1. bare Ir(111), ordered monolayer of the amine C6H7N (R-NH2 → RNH2*, R = phenyl), 4.49 molecules per nm², 2 per cell: rev-vdW-DF2 (remark: this kind of calculation missed its lab check; such tilts were far too large; not every molecule is bonded to the surface) average tail tilt angle from the surface normal 41 °
2. rutile GeO2, clean (110) surface, ordered monolayer of the thiol C4H10S (R-SH → RS* + H*, R = butyl, H* on a surface anion), molecules packed at 3.74 per nm², 2 to a cell: rev-vdW-DF2 (remark: this kind of calculation missed its lab check; sensitive to the slab's thickness; such tilts were far too large) average tail tilt angle from the surface normal 28.5 °